DFT results

With optB88-vdW, we obtain for ordered Ba0.5Sr0.5ZnO2 [Amm2] (remark: doubtful: the cell and its end members may not have kept one structure) an alloy formation enthalpy from the Cmcm parent compounds BaZnO2 and SrZnO2 of 9.082 meV atom⁻¹.